| Compound | Theory | Remark | S–V pair migration energy along [1-210] (Ru sites) [eV] | S–V pair migration energy along [10-1-4] (Ru sites) [eV] | S interstitial(cy) migration barrier along [1-210] [eV] | S interstitial(cy) migration barrier along [10-1-4] [eV] |
|---|---|---|---|---|---|---|
| S diffusing along the (20-21)[1-210] STGB of hcp Ru | RPBE | the same calculation in r2SCAN missed its lab check | 1.65 | 3.23 | 1.13 | 3.08 |